Computed values

crystal & symmetry & theory & photon energy hν at the 1 per micron onset of direct absorption [eV] & calculated absorption onset relative to the band gap [eV] & photon energy hν at the 10 per micron onset of direct absorption [eV] & direct-transition absorption coefficient α(589 nm) [per μm] & maximum theoretical PV efficiency for a 0.5-micrometer-thick absorber (direct absorption only) [%] \\
\hline
EuAl2Br8 & P2/c & r2SCAN+rVV10 shifted to the HSE06 gap & 3.99 & 0.34 & 7.55 & 0.00 & 0.2 \\